Simulation summary

HISS gives interstitial H near the interface of monoclinic ZrO2(001) on amorphous SiO2 (6.3 Å into the amorphous SiO2 from interface 1, bonded to 1 O at charge +1, bonded to 1 Si at charge -1) (remark: one site in one model; a metastable level in HSE06; the same calculation in HSE06 missed its lab check) a transition level above valence band of monoclinic ZrO2 (+1/0) of 5.19 eV.